Simulation summary

| Formula | Symmetry | Method | net magnetic moment μ [μ_B/atom] |
|---|---|---|---|
| Tl₃GdBr₆ | P2₁/c | r2SCAN+rVV10 | 0.70 |
| TiMn₂Pt₉ | P4/mmm | DFT (r2SCAN) | 0.78 |